Calculated properties

Task: estimate the DFT (r2SCAN) result for Ba3Ge4Se in Pnma, no. 62.
Answer: ΔH_f -1.07 eV atom⁻¹

Q: What does r²SCAN+U give for W(AsO3)(AsO4) in C2, no. 5?
A: The mass of O2 liberated in step 1 per unit mass of starting material is 3.6 %.

Q: What does r²SCAN+rVV10 give for Hf28N29 in R-3m, no. 166?
A: The density is 13.47 g/cm³, the signed distance to the hull of all other phases (positive above) is 32 meV atom⁻¹, the E_coh is 7.70 eV atom⁻¹ and the DOS(E_F) is 0.13 per eV per atom.

Q: What does MS2 give for tetragonal WSi2 in I4/mmm?
A: The ΔH_f is -0.21 eV atom⁻¹.
In the lab, it shows a formation enthalpy of -94.1 kJ/mol, or -0.325 eV/atom (298 K).

Task: estimate the Boltzmann equation in PET-MAD, on a structure that the potential relaxed and DFT didn't result for CdPtO2(OH)2 in C2/m, no. 12 (temperature: 300).
Answer: average lattice thermal conductivity at 300 K from the Boltzmann transport equation with a machine-learned potential 18.41 W m-1 K-1, maximum directional lattice thermal conductivity κ_lat at T = 300 K (BTE with MLIP force constants) 27.81 W m-1 K-1, lattice thermal conductivity along the least conductive direction at 300 K (BTE, machine-learned potential) 7.67 W m-1 K-1, κ_L,max/κ_L,min at 300 K (MLIP, BTE) 3.62, average isotopically pure lattice thermal conductivity at 300 K (BTE, machine-learning potential) 18.71 W m-1 K-1 and MLIP-BTE average phonon linewidth normalized by frequency at 300 K 1.67 %

Task: estimate the DFT (r2SCAN) result for CsMg4Sb2O6F7 in P312.
Answer: volume 13.7 Å3/atom

Task: estimate the r²SCAN+rVV10 result for Y3Nb2CTe3 in P4/mmm, no. 123.
Answer: γ (most stable face and termination) 0.40 J m⁻² and Φ (lowest-energy face, lowest-energy termination) 3.31 eV

Q: What does RPBE give for Ru8PdZn7Sb8 (111) in Fm-3m, no. 225?
A: The DFT-RPBE adsorption energy E_ads of H is -0.22 eV.